| Crystal | Symmetry | System | Theory | Remark | Top optical phonon [cm⁻¹] |
|---|---|---|---|---|---|
| cubic Ba1 Cd1 Mo1 O6 Sr1 | F-43m | - | r²SCAN | without LO-TO splitting | 832 |
| chalcopyrite-type ZnSnSb2 | - | biaxially strained by +3.6% in the (001) plane | LDA | without LO-TO splitting | 196 |
| tetragonal Al1 Au4 In1 Sc6 | I4/mmm | - | PBEsol | without LO-TO splitting | 281 |
| cubic Nb1 Ni1 Sn1 | F-43m | under an applied pressure of 1.5 GPa | HSE12s | without LO-TO splitting | 229 |
| hexagonal Cu1 Pt1 Ta1 | P-6m2 | - | HSE06 | without LO-TO splitting | 248 |
| monoclinic Ni1 V4 | C2/m | using the V4Rh cell parameters | HSE06 | without LO-TO splitting | 283 |
| tetragonal Au3 In1 | I4/mmm | - | MACE-MPA-0 (machine-learned potential) | without LO-TO splitting | 121 |
| tetragonal Ag1 Al1 Ge1 O4 | I-4 | - | PBEsol | without LO-TO splitting | 846 |
| YWB4 | P6/mmm | - | PET-OMat-S (machine-learned potential) | without LO-TO splitting | 742 |
| tetragonal As2 Cs1 K1 Mg2 | P4mm | - | PBEsol | without LO-TO splitting | 289 |
| monoclinic Al2 S1 Se2 | Cc | +2% biaxial (010) strain at constant perpendicular cell length | r²SCAN | without LO-TO splitting | 486 |
| Ba2AuO2Cl | R-3m | - | PET-MAD-S 1.6 (machine-learned potential) | without LO-TO splitting | 607 |